| compound | symmetry | method | remark | ΔH_mix relative to V2S5 (P21/m) and Nb2S5 (P21/m) [meV/atom] |
|---|---|---|---|---|
| Nb3VS10 | Pm, No. 6 | DFT (r2SCAN) | doubtful: it includes the strain energy of another functional's geometry | 12.92 |